{"formula": "MoSe2", "case": "sheet", "xc": "HSE06@PBE", "calculated band gap [eV]": 2.10}
{"formula": "indium(II) telluride (InTe)", "case": "nanosheet, bilayer, 180° twist, Te on top of Te", "xc": "RPBE+D3(BJ)", "VBM depth below vacuum [eV]": 5.14}
{"formula": "Ir4ZrCa", "sg": "F-43m, #216", "case": "periodic 1/1 multilayer", "xc": "PET-OMAD-S (machine-learned potential)", "bulk elastic modulus [GPa]": 225}
{"formula": "WS2", "case": "sheet, two layers, turned 180°, S over W", "xc": "r2SCAN+rVV10+SOC", "electron affinity χ [eV]": 4.05}